| formula | symmetry | functional | result |
|---|---|---|---|
| Cs2In6Ge3Te14 | P-3m1 | r²SCAN+rVV10 | theoretical minimum direct energy gap 0.95 eV; theoretical energy gap including spin-orbit interaction 0.76 eV |
| Sr2FeRhO6 | Fm-3m | r²SCAN+U | CIELAB lightness 50; a* coordinate in CIELAB color space 4; CIE 1976 b* coordinate 0.00; C* value in CIELAB color space 4 |
| W2Al3Ge | P1 | r2SCAN | elastic constant C44 75.7 GPa; elastic constant C55 55.3 GPa; elastic constant C66 131 GPa; elastic constant C14 -1.8 GPa; elastic constant C15 7.4 GPa; elastic constant C16 1.7 GPa |
| Ta2NbIr | Fm-3m | r2SCAN | elastic constant C11 452 GPa; elastic constant C12 148 GPa; elastic constant C44 95.4 GPa |
| Ba2Ru2Si2C | C2/m | r2SCAN | worst-axis ρ_0λ 53.0 ×10⁻¹⁶ Ω m² |
| HfRhP | P21/m | r2SCAN | electronic DOS at the Fermi energy 0.25 per eV per atom |
| CsTlAgBr6 | C2 | r²SCAN+rVV10 | b-axis electron effective mass 8.9 m_e; electron effective mass perpendicular to the bc plane 21 m_e; electron effective mass along c 27 m_e |
| Cs3HgMn2Br9 | R3m | r²SCAN+U+rVV10 | ΔH_f -1.48 eV atom⁻¹ |
| Rh3Au2In8 | Cmmm | r2SCAN | wavelength of the dip in reflectivity 510 nm; reflectance R(λ_dip) 48 % |
| η-Cu2In | P6_3/mmc | r2SCAN | mean Bader effective charge Q_B of Cu -0.15 e; mean Bader effective charge Q_B of In 0.31 e |
| ordered Mg0.75Zn0.25Cl2 | R-3m | r²SCAN+rVV10 | energy separation between the two highest valence bands 0.00 eV |
| NaAgSrBr4 | Imma | r²SCAN+rVV10 | ΔH_f -1.62 eV atom⁻¹ |
| Sc3Pt4Al7 | C2/m | r2SCAN | elastic shear modulus 47.3 GPa; elastic modulus 127 GPa; Poisson's ratio 0.34; volumetric mass density 7.71 g/cc; hydrostatic bulk modulus 129 GPa; elastic anisotropy (universal index) 0.55 |
| MnPdTeO6 | P-31c | r²SCAN+U | ΔH_f -1.24 eV atom⁻¹ |
| SrCa3IrO6 | C2 | r2SCAN | elastic constant C11 216 GPa; elastic constant C12 83.4 GPa; elastic constant C13 77.7 GPa; elastic constant C22 153 GPa; elastic constant C23 84.6 GPa; elastic constant C33 200 GPa |
| Ba2Pd4In3Sn | P-4m2 | r2SCAN | CIELAB lightness 86; a* coordinate in CIELAB color space -5; CIE 1976 b* coordinate 23; C* value in CIELAB color space 24 |